According to optB88-vdW, Sr2RuCuO6 (R3) (remark: doubtful: it includes the strain energy of another functional's geometry) has an E_form of -2.04 eV per atom. According to optB88-vdW, Ta3MoGa2C2 (P3m1) has a D(E) averaged from about 0.4 eV below to about 0.4 eV above E_F of 0.426 states/eV per atom.